Simulation summary

monoclinic ordered CdS$_{0.5}$Se$_{0.5}$ (Cm), neutral vacant Cd site (site 2 of 4), supercell size: 32 atoms, reference: pure elements; MACE-MPA-0 (machine-learned potential); defect formation enthalpy ΔH$_{f}$ 2.53 eV
cubic Sr$_{2}$ZrAlO$_{6}$ (Fm-3m), neutral vacant Sr site, supercell size: 30 atoms, reference: pure elements; PBEsol; defect formation enthalpy ΔH$_{f}$ 9.12 eV
Rb3LuP2O8 (P-3m1), neutral Rb vacancy (7-fold site), 42-atom cell, from the pure elements; r2SCAN-L (remark: doubtful: it includes the strain energy of another functional's geometry); defect formation enthalpy ΔH$_{f}$ 4.33 eV
orthorhombic SrHf$_{2}$N$_{3}$ (Immm), neutral Hf interstitial, supercell size: 30 atoms, reference: pure elements; rev-vdW-DF2 (remark: doubtful: it includes the strain energy of another functional's geometry); defect formation enthalpy ΔH$_{f}$ 5.81 eV
Ge7Si4C (Cm), neutral Si vacancy (site 3 of 4), 36-atom cell, from the pure elements; PET-OMAD-S (machine-learned potential); defect formation enthalpy ΔH$_{f}$ 1.85 eV
monoclinic Ca$_{2}$CoTeO$_{6}$ (P2$_{1}$/c), neutral vacant O site (site 1 of 3), supercell size: 40 atoms, reference: pure elements; r²SCAN; defect formation enthalpy ΔH$_{f}$ 3.41 eV
monoclinic Al$_{6}$P$_{5}$Sb (C2), neutral vacant Al site (site 3 of 3), supercell size: 36 atoms, reference: pure elements; PBEsol; defect formation enthalpy ΔH$_{f}$ 4.68 eV
cubic La$_{4}$Sn$_{3}$ (I-43d), neutral vacant Sn site, 28-atom supercell, Sn-rich conditions; HSE06 (remark: doubtful: it includes the strain energy of another functional's geometry); defect formation enthalpy ΔH$_{f}$ 3.18 eV
cubic Ir$_{4}$Cu$_{3}$O$_{12}$ (Im-3), neutral Cu antisite on the Ir site, supercell size: 38 atoms, reference: pure elements; HSE06 (remark: doubtful: it includes the strain energy of another functional's geometry); defect formation enthalpy ΔH$_{f}$ 2.02 eV
Ir2CuZn (P4mm), neutral Zn-on-Ir antisite (next to 8 Ir and 4 Zn), 32-atom cell, from the pure elements; PBEsol; defect formation enthalpy ΔH$_{f}$ 0.05 eV
tetragonal Mg$_{2}$ScCu (P4mm), neutral Cu antisite on the Mg site (12-fold site), supercell size: 32 atoms, reference: pure elements; HSE06 (remark: doubtful: it includes the strain energy of another functional's geometry); defect formation enthalpy ΔH$_{f}$ 0.21 eV
rhombohedral Ti$_{2}$V$_{2}$CrC$_{5}$ (R3m), neutral vacant Ti site (site 2 of 2), supercell size: 40 atoms, reference: pure elements; PBEsol; defect formation enthalpy ΔH$_{f}$ 7.39 eV